Calculated properties

reaction CoCp(CO)2* → CoCp(CO)* + CO* on Co/Si-terminated CoSi(100) precovered with 5.1 CH3 per nm², cell cross-section 1.56 nm^2 / rev-vdW-DF2 / r(Co···C) of the scissile bond in the transition structure 2.97 angstrom / imaginary frequency of the transition state (magnitude, rigid slab) 158 1/cm / Q_ads^TS (Bader, net) -0.57 e / zero-point energy contribution to the forward activation barrier -0.08 eV